Strontium substituting for indium in indium(III) arsenide was studied in r2SCAN+rVV10, where its Bader charge of the Sr atom (defect charge 0) equals 1.42 e and its Bader charge of the Sr atom (defect charge -1) equals 1.42 e.
Within r²SCAN, an O atom (bonded to 1 In, 1 Ga and 2 Zn; 2.99 Å from the defect) at an O vacancy holding two H (charge 0; as two H on metals; the missing O was bonded to 2 In and 2 Zn; nearest metals Zn at 2.0 Å, In at 2.1 Å, In at 2.2 Å, Zn at 2.5 Å and Zn at 3.4 Å) in amorphous mixed oxide of indium, gallium and zinc in the atomic proportions 2:1:1 (remark: such values missed their lab check; a learned potential made the glass) is found to have a quadrupole coupling C_Q of ¹⁷O of -1.18 MHz and a field-gradient asymmetry η of 0.54.
the first transition state in the aqueous cleavage of the Si-O bond of SiF3-OSi(OH)3 (a cluster model of SiO2) by HO2⁻ (keeping its O-O bond) (3 further explicit waters, etchant at 1 mol/L, associative path; at this point: Si-O forms) was studied in ωB97M-V/SMD//B3LYP-D4, where its Si-O Wiberg bond order (bond to the leaving group) equals 0.79, its intrinsic atomic orbital charge on the central Si equals 2.07 e, its intrinsic atomic orbital charge on the leaving O equals -1.03 e and its Si-O Wiberg bond order (forming bond) equals 0.24.
Within PBE0-D3(BJ), gaseous InH2F is found to have a dipole moment of 3.13 D, a HOMO energy of -8.77 eV, a computed HOMO-LUMO gap of 6.90 eV, a zero-point energy of 35.0 kJ/mol, a standard entropy at 298 K of 265 J/(mol K) and a harmonic wavenumber of the strongest infrared band of 1885 cm-1.
Within r²SCAN, an O atom (bonded to 1 In, 1 Ga and 1 Zn; 3.00 Å from the defect) at interstitial H (charge +1; as a hydroxyl; nearest metals In at 2.5 Å, Zn at 2.5 Å, Zn at 2.7 Å, Zn at 2.7 Å and In at 2.7 Å) in amorphous InGaZnO4 quenched at 270 K/ps (remark: not checked against measurements; a learned potential made the glass; without the cell's charged background, about 0.2 eV higher per unit of positive charge; with the core hole its sign may differ) is found to have an initial-state O 1s binding-energy shift (relative to its element's mean in the defect-free film) of 0.00 eV and an initial-state O 1s binding-energy shift (relative to the same atom without the defect) of 0.06 eV.
Within HSE06 on r2SCAN geometries, an In atom (neighbours O at 2.06, 2.12, 2.15, 2.20 and 2.23 Å; nearest metal Ga at 2.99 Å; 4.3 Å from the defect) at an O vacancy (charge +1; the missing O was bonded to 2 In, 1 Ga and 1 Zn; nearest metals Zn at 2.1 Å, In at 2.2 Å, In at 2.3 Å, Ga at 2.5 Å and In at 3.3 Å) in amorphous mixed oxide of indium, gallium and zinc in the atomic proportions 1:2:1 (remark: a learned potential made the glass; this form is never the stable one in HSE06) is found to have a net s spin on the atom (in its PAW sphere) of 0.005 electrons, a net p spin on the atom (in its PAW sphere) of 0.001 electrons and a net d spin on the atom (in its PAW sphere) of 0.000 electrons.
Within LDA, wurtzite GaN with 41.7% Y on the cation sublattice (zero pressure, single Ga28Y20N48 SQS realization, uniform (no nucleation or domain walls) switching through the layered hexagonal structure) is found to have a spontaneous polarization (half the charge switched along c) of 101.1 μC/cm².
Within LAK + Boltzmann transport with a constant relaxation time, cubic YPt2 (space group Fd-3m) (relaxed using the r2SCAN functional) (remark: the same calculation in r2SCAN missed its lab check on Hall coefficients for a constant mean free path) is found to have an ordinary weak-field Hall coefficient at 295 K (negative if electron-like) of 7.78 ×10⁻¹⁰ m³/C.
Within transition-state theory on HSE06-D3(BJ)//r2SCAN+rVV10, the reaction Ge2H6(g) + H* → GeH3* + GeH4(g) (exchange with a surface group; the molecule's Ge atom gives one of its own H atoms to the leaving group, and takes the surface's) at a surface Si atom on H-covered Si(001)-2×1, strained by +3.0% in its plane (surface supercell of 2.51 nm²) (remark: not checked against measurements) is found to have a log10 of the rate of crossing the barrier in s⁻¹ (from the gas at 1 Torr, per free site, 400 °C) of -5.8, a log10 of the rate of crossing the barrier in s⁻¹ (from the gas at 1 Torr, per free site, 600 °C) of -3.6, a log10 of the rate of crossing the barrier in s⁻¹ (from the gas at 1 Torr, per free site, 800 °C) of -2.3, a log10 of the rate of crossing the barrier in s⁻¹ (from the gas at 1 Torr, per free site, 1000 °C) of -1.3, a log10 of the rate constant of crossing the barrier in s⁻¹ (from the adsorbed state, 400 °C) of 1.2 and a log10 of the rate constant of crossing the barrier in s⁻¹ (from the adsorbed state, 600 °C) of 4.1.
an isolated neutral Ca–Ti atom pair (unrestricted formalism, lowest electronic state obtained) was studied in scalar-relativistic MP2 (remark: unlike r2SCAN's), where its net number of unpaired spins (0.35 Å apart) equals 0.00, its net number of unpaired spins (0.9 Å apart) equals 2, its net number of unpaired spins (1.6 Å apart) equals 0.00, its net number of unpaired spins (1.8 Å apart) equals 0.00 and its net number of unpaired spins (2.4 Å apart) equals 2.
Within rev-vdW-DF2, the reaction RuCp2* → Ru(Cp)* + (Cp)* on Ru(0001) precovered with 7.5 NH per nm² (A = 1.59 nm²) (remark: the barrier may be too high, as the path starts above the reactants' lowest state; DFT didn't follow the whole path) is found to have a Ru-C distance in the transition state (breaking bond) of 2.30 Å, a magnitude of the transition state's imaginary frequency (rigid slab) of 21 cm-1, a net Bader charge on the adsorbate in the transition state of 0.01 e and a zero-point correction to the forward barrier of -0.08 eV.
The reaction C2H5S* → C2H4 + SH* at a full inhibitor layer of ethanethiol (bound by EtSH → C2H5S* + ½ H2; 6.1 per nm²) on bare Cu(111) (1.48 nm² cell) was studied in optB88-vdW//r2SCAN+rVV10 (remark: r2SCAN+rVV10 missed its lab check on layers' densities and losses), where its activation barrier equals 1.63 eV, its reaction energy (to the adsorbed products) equals 0.97 eV, its reaction energy (to the separated products) equals 1.30 eV and its desorption energy of the gaseous product equals 0.33 eV.
Within scalar-relativistic MP2, an isolated neutral Ca–Cr atom pair (collision treated classically, repulsive wall only, lowest state found, as a function of relative translational energy) (remark: not checked against measurements; far from CCSD(T), as second order isn't enough) is found to have a momentum-transfer cross section (at 100 eV) of 3.11 Å², a momentum-transfer cross section (at 300 eV) of 1.83 Å², a momentum-transfer cross section (at 1000 eV) of 0.968 Å² and a momentum-transfer cross section (at 3000 eV) of 0.458 Å².
Interstitial boron (B_{i}) diffusion in rutile stannic oxide (path: the lowest for long-range travel along one line, charge +3) was studied in r²SCAN (remark: not checked against measurements), where its migration barrier equals 0.98 eV, its migration volume (positive if pressure raises the barrier) equals 1.2 Å³, its slope of the migration barrier with tensile biaxial strain in the (001) plane equals -70 meV/%, its slope of the migration barrier with tensile strain under uniaxial stress along [100] (minimum over orientations) equals -51 meV/% and its slope of the migration barrier with tensile strain under uniaxial stress along [100] (maximum over orientations) equals 23 meV/%.
Within r2SCAN + T-matrix and Boltzmann transport, ruthenium substituting for gallium in gallium(III) nitride (+1 charge state, 1 × 10²⁰ defects per cm³, excluding scattering by free carriers, isotropic average) (remark: this method missed its lab check on dopants that give free carriers; the defect's scattering is probably a little low) is found to have a lattice thermal conductivity at 200 K of 213 W/(m K), a lattice thermal conductivity at 400 K of 109 W/(m K) and a lattice thermal conductivity at 600 K of 75.8 W/(m K).
Within ωB97M-V//ωB97X-D3(BJ), gaseous WHF2 (name: difluorohydridotungsten) (remark: a ground state's spin is unsure) is found to have a W 5d share of the extra electron's orbital in the relaxed anion of 55 %, a W 6s share of the extra electron's orbital in the relaxed anion of 40 % and a root-mean-square radius of the extra electron's orbital in the relaxed anion of 1.8 Å.
The reaction O-H* + Hf(NMe2)4 → O-Hf(NMe2)3* + HNMe2 (Hf(NMe2)4 = tetrakis(dimethylamido)hafnium) at a full inhibitor layer of ethanol (bound by EtOH + OH* → C2H5O* + H2O; 5.4 per nm²), less one molecule per cell, on amorphous Al2O3 with 7.2 OH per nm² (1.11 nm² cell) was studied in optB88-vdW//r2SCAN+rVV10 (remark: not checked against measurements; one patch of a glass that a learned potential made; the slab has a lower form), where its reaction energy (from the separated reactants to the adsorbed products) equals -0.62 eV and its reaction energy (from the separated reactants to the separated products) equals -0.02 eV.
A free-standing 1.17 nm thick (110) film of cubic tantalum metal (space group Im-3m) (5 layers of atoms, upper face decorated with ordered chlorine adatoms (6.5 nm⁻²), J ∥ [001], T = 300 K) was studied in PBEsol + non-self-consistent spin-orbit coupling on rescaled r2SCAN geometries (remark: not checked against measurements), where its ballistic conductance per width (Fermi level shifted by -0.2 eV) equals 22.5 G₀/nm, its ballistic conductance per width (Fermi level shifted by -0.1 eV) equals 22.3 G₀/nm, its ballistic conductance per width (Fermi level shifted by +0.1 eV) equals 20.5 G₀/nm and its ballistic conductance per width (Fermi level shifted by +0.2 eV) equals 19.2 G₀/nm.
Within B2GP-PLYP-D3(BJ)//ωB97X-D3(BJ), gaseous RuMe4 (name: tetramethylruthenium) (remark: not checked against measurements) is found to have a vertical ionization energy of 7.46 eV, an adiabatic ionization energy of 7.37 eV, an adiabatic electron affinity of 0.15 eV and an anion vertical detachment energy of 1.28 eV.
An O atom (bonded to 3 In and 1 Zn; 3.05 Å from the defect) at interstitial H (charge -1; as H on metal; nearest metals Zn at 1.7 Å, In at 1.9 Å, Ga at 2.4 Å, Zn at 3.2 Å and In at 3.3 Å) in amorphous mixed oxide of indium, gallium and zinc in the atomic proportions 3:1:2 was studied in r²SCAN (remark: such values missed their lab check; a learned potential made the glass; usually not the lowest form at this charge), where its quadrupole coupling C_Q of ¹⁷O equals -1.83 MHz and its field-gradient asymmetry η equals 0.30.
the reaction Ti(N(CH3)2)3(Cp)* + H* → Ti(N(CH3)2)3* + CpH* on N/Ti-terminated TiN(100) was studied in RPBE//rev-vdW-DF2 (remark: the path may rise further; a lower path, on which other bonds change too, may exist; only an estimate, as no saddle converged), where its activation barrier from the separately adsorbed reactants equals 1.82 eV.
the AlN(10-10)-supported Cu_5 cluster (bare support) (lowest-energy non-flat-lying structure) was studied in r2SCAN+rVV10, where its shortest Cu-Cu distance within the cluster equals 2.29 Å, its shortest distance to a surface N atom equals 1.88 Å, its net Bader charge on the cluster equals -0.27 e, its net Hirshfeld spin moment on the cluster equals 0.5 μB and its adhesion energy against the free cluster frozen in this shape (positive if bound) equals 7.70 eV.
a single O atom inserted into amorphous WN (average over simulation cells, without tunneling correction) was studied in PBEsol + harmonic transition-state theory on rescaled r2SCAN geometries and vibrations (remark: not checked against measurements; the glass itself settled at a site, which makes this unsure; one hop may have a higher saddle; an unconverged hop may be higher; mostly host atoms move at a saddle, so the prefactor is poor; leaves out a cell with no converged saddle; for H in metallic glasses such barriers are mostly above the measured ones; a learned potential made the glass; may be off by several orders of magnitude), where its log10 of the diffusivity in m²/s (25 °C) equals -37.5, its log10 of the diffusivity in m²/s (100 °C) equals -31.3 and its log10 of the diffusivity in m²/s (400 °C) equals -20.3.
Within optB88-vdW//rev-vdW-DF2, the loss of one H atom from adsorbed CH3CHOH to the Rh(111) surface, leaving CH2CHOH* and H* (remark: not checked against measurements) is found to have a reaction energy (each species adsorbed separately) of -0.10 eV.
Within r2SCAN+rVV10, a lone zinc adatom on Zn(0001) (remark: this method missed its lab check on barriers) is found to have a hopping diffusion barrier in the easiest direction of 0.009 eV.
the formation of WCl4 and CO2 from WOCl4 and CO by gas-phase O-atom transfer was studied in ωB97M-V//ωB97X-D3(BJ) (remark: this method missed its lab check on activation energies; a far lower saddle may exist; strong spin-orbit coupling is left out), where its activation enthalpy at 298 K (from separated reactants, triplet path) equals 319.4 kJ/mol.
Within r2SCAN+rVV10, B3-type GaN with cation-site occupancies of 12.5% Mg and 12.5% Si (no applied stress, one SQS realization with cell contents Ga36Mg6Si6N48) is found to have a mean Bader charge of Ga of 1.65 e, a mean Bader charge of Si of 3.14 e, a mean Bader charge of Mg of 1.69 e and a mean Bader charge of N of -1.84 e.
A defect pair of fluorine substituting for oxygen and a hydrogen interstitial defect in m-zirconium oxide (charge +1, spin 1/2, on the O site with 3 Zr at a mean 2.09 Å, about C1 symmetry, nucleus: H with 1 O at 0.97 Å and 1 Zr at 2.48 Å, part of the defect, 2.58 Å from the atom with the most spin) was studied in r2SCAN on HSE06 geometries (remark: this charge is never the stable one), where its isotropic ¹H hyperfine coupling a equals 27.2 MHz, its axial ¹H hyperfine coupling b (A∥ = a + 2b) equals 2.09 MHz and its net spin on the atom (in its Voronoi cell) equals 0.014 electrons.
Within rev-vdW-DF2, Co(CO)3(NO)/Co(0001) (remark: a ligand is bound by another atom than usual; some starts fell apart, so it may be short-lived) is found to have a Co-O bond length within the adsorbate of 2.01 Å and a N-O bond length within the adsorbate of 1.28 Å.
A C atom (in C2H9N2Si; bonded to 3 H and Si; one of 2 alike) of the adsorbed product of the step O-SiMe2(NMe2)* + N2H4 → O-SiMe2(NHNH2)* + HNMe2 (earlier: SiMe2(NMe2)2 binds at O-H and loses NMe2 as HNMe2) on α-cristobalite SiO2 (101) with silanol number α_OH = 4.9 nm⁻² (single silanols) (θ = 0.61 nm⁻²) was studied in r2SCAN on r2SCAN+rVV10 geometries (remark: the product may have lower forms), where its Bader charge of C (ground state) equals -0.80 e, its Bader charge of C (with the core hole, counting its charge) equals -1.39 e, its adsorbate's gain of Bader electrons with the core hole (which overstates the charge transfer) equals 0.07 and its range of the initial-state C 1s shifts over the like atoms (highest less lowest) equals 0.07 eV.
Within ωB97X-D3(BJ), gaseous GaMe2(hfac)⁺ (doublet, cation of: (hexafluoroacetylacetonato)dimethylgallium) is found to have a zero-point energy of 3.781 eV.
Within r²SCAN, C54 TiSi2(001) with one adsorbed Cl atom per cell (157 Å² surface cell, with a the shortest axis and c the longest) (remark: not checked against measurements; the bare face reconstructs in this cell) is found to have a fraction of reflected electrons that keep their in-plane wavevector of 0.59 and a fraction of electrons reflected into another band of 0.36.